formula; symmetry; case; functional; remark; result
In1 O8 V3; #1; -; Boltzmann equation in the hybrid HSE06; -; "coherence fraction κC/κL at 300 K (HSE06, BTE) 12.08 %; mean fractional phonon linewidth ⟨Γ/ω⟩ at T = 300 K from HSE06 2.8 %"
Ba1 Mg1 P2 Sr1; #36; -; phonons at Γ and the response to a field (r2SCAN+rVV10); -; "AMSET input static dielectric constant ε0 14.7; ħω_po 34 meV"
phoenicochroite (Pb₂CrO₅); -; -; HSE06; -; calculated minimum direct band gap 3.01 eV
ThCo2Ni3; Cmmm; -; r²SCAN; -; "mass per unit volume 10.47 g/cm³; formation energy with respect to competing phases 18 meV per atom; cohesive energy (E_coh) 5.10 eV/atom; DOS(EF) 0.80 per eV per atom"
Ba1 O3 Pd1; #221; -; r²SCAN; -; "mass per unit volume 7.25 g/cm³; formation energy with respect to competing phases 181 meV per atom; cohesive energy (E_coh) 4.41 eV/atom; DOS(EF) 0.89 per eV per atom"
(310) O1 Ti3 Zn2 surface; #213; -; r2SCAN+rVV10; -; work function Φ 3.94 eV
Nb2 O10 Ra5; #36; -; r2SCANh; without LO-TO splitting; highest optical phonon frequency at Γ 793 cm-1
Al1 Cd1 S1 Sb1; #29; -; r²SCAN; -; cell volume per atom 27.1 Å³ per atom
Ga1 Lu1 O3; #185; -; DD-RSH-CAM with spin-orbit coupling; -; calculated DD-RSH-CAM direct–fundamental gap difference Eg,dir − Eg 0.06 eV
B2 Mg1 O4; #60; -; r²SCAN; -; cell volume per atom 9.7 Å³ per atom
Y2FeCo2; Immm; (013) surface; r²SCAN; -; work function Φ 3.46 eV
Cd2 P4 Si1 Sn1; #82; -; HSE06; -; "calculated minimum direct band gap 1.96 eV; calculated band-gap energy (incl. SOC) 1.95 eV"